At the r2SCAN ΔSCF level, a carbon–carbon defect pair (CO–CO) in monoclinic zirconia (charge -2, on the O site with 4 Zr at 2.15 to 2.27 Å and the O site with 3 Zr at 2.05 to 2.16 Å, atom: Zr with 5 O at 2.04 to 2.51 Å and 2 C at 2.13 to 2.19 Å, 2.1 Å from the defect) (remark: such values missed their lab check, which had only other elements) shows an initial-state contribution to the Zr 3d core-level shift relative to the perfect crystal of -1.65 eV.